PBEsol gives a Ge substitutional on Ga (9-fold site) in MnGa5 intermetallic in I4/mcm, #140 (1 in every 20 substituted) an energy of substitution of -0.07 eV.
r2SCAN predicts that the (100) surface plane of Nb8V2Mo intermetallic in C2/m, #12 (t_film = 15.1 Å) has a surface energy γ of 2.68 J/m².
r2SCAN predicts that the (100) surface plane of cesium silver bismuth chloride CsAgBiCl6 in C2, #5 (t_film = 3.6 Å) has a mean nearest-neighbour distance of 2.603 Å, a height difference between the highest and lowest nuclei in the film of 2.951 Å and a shortest interatomic distance of 2.378 Å.
DD-RSH-CAM gives a Pd substitutional on Cu in strontium copper tantalum sulfide SrCuTaS4 in P21/m, #11 (1 in every 4 substituted) a calculated maximum bandgap in the neighbourhood of the Fermi energy of 2.986 eV, a calculated electronic gap between occupied and empty levels of 2.986 eV, a total magnetic moment per cell of 1 μ_B and a largest atomic spin magnetic moment of 0.655 μ_B.
HSE06 gives the magnesium niobium oxide Mg2Nb2O7 in C2/m, #12 a unit cell dimension a of 6.561 Å, a unit cell dimension b of 8.766 Å, a length of lattice vector c of 5.272 Å, a mass per unit volume of 3.881 g/cm^3, a mean nearest-neighbour distance of 1.879 Å and a β (conventional cell) of 102.1 °.
PBEsol predicts that a neutral vacancy on the N sublattice in barium gold nitride Ba2AuN2 in P-1, #2 (30 atoms per supercell, pure elements as reference) has a formation enthalpy of 1.00 eV.
PBEsol predicts that Rb3RhCl6 in P-3m1 has a formation energy from the elements of -1.52 eV per atom.
PBEsol predicts that SrZnC2O6 in R-3, #148 has a calculated maximum bandgap in the neighbourhood of the Fermi energy of 3.984 eV and a calculated electronic gap between occupied and empty levels of 3.984 eV.